{"formula": "K4CdP2 (potassium cadmium phosphide)", "sg": "R-3m", "case": "-0.8% uniaxial strain along [11-20]", "xc": "r2SCAN", "remark": "doubtful", "average electronic part of the relative permittivity": 4.459, "directionally averaged long-wavelength refractive index": 2.112}
{"formula": "rutile MnF2", "sg": "P42/mnm", "case": "+3.6% biaxial strain in the (001) plane", "xc": "HSE03", "remark": "not the ground state", "calculated band gap [eV]": 3.64, "observed": "unstrained MnF2 (rutile, P42/mnm): band gap 9.0 eV"}
{"formula": "KSbCuO3", "sg": "Imm2", "xc": "PBEsol", "near-Fermi-level density of states (DOS, window half-width ≈ 0.2 eV) [states/eV per atom]": 0.197}
{"formula": "Bi2FeAlO6 (bismuth iron aluminum oxide)", "sg": "P4/mmm", "case": "at 12 GPa", "xc": "revPBE", "remark": "doubtful", "maximum site-projected spin moment [μB]": 2.130}
{"formula": "TiTaAlC (titanium tantalum aluminum carbide)", "sg": "P-3m1", "case": "+1.5% biaxial strain in the (0001) plane", "xc": "PBEsol", "strain along the (0001) plane normal [%]": -0.892}
{"formula": "VN (vanadium nitride)", "sg": "P4/nmm", "case": "at 2 GPa", "xc": "PBE", "ΔV/V_0 [%]": -0.679}
{"formula": "TaNbW2Se8 (tantalum niobium tungsten selenide)", "sg": "Pmm2", "xc": "PBE+D3(BJ)", "E_f [eV atom⁻¹]": -0.68}
{"formula": "LiSbOSe", "sg": "R3m", "xc": "SevenNet-l3i5 (machine-learned potential)", "E_f [eV atom⁻¹]": -0.79}